DFT results

Crystal	Case	Theory	Shortest bond from adsorbate Zn to surface Zn [Å]
additional Zn adatom on Mo(110) already carrying 14.3 Zn atoms/nm²	in-plane cell area 1.75 nm²	rev-vdW-DF2	2.51